{"formula": "BiS2", "sg": "#12", "xc": "r2SCAN+D3(BJ)", "remark": "doubtful", "hole mass (harmonic mean over directions) [m_e]": 0.403}